DFT results

When CaPd$_8$Cu$_4$ (I4/mmm, No. 139) is calculated with r2SCAN, the electronic DOS at the Fermi energy is 0.65 per eV per atom.